| formula | space group | system | theory | result |
|---|---|---|---|---|
| intermetallic MnFe₂Ni | P4/mmm | biaxially strained by +1.6% in the (001) plane, cell otherwise fixed | HSE12s | total magnetic moment per atom 2.6 μB/atom |
| intermetallic MoCu₃ | Pm-3n | - | mBEEF | total magnetic moment per atom 0.7 μB/atom |
| Sc₄SeS₂ | R-3m | - | rev-vdW-DF2 | volume 20 Å³/atom |
| strontium manganese oxide Sr₃MnO | Pm-3m | - | HSE06 | calculated band-gap energy 0.0 eV |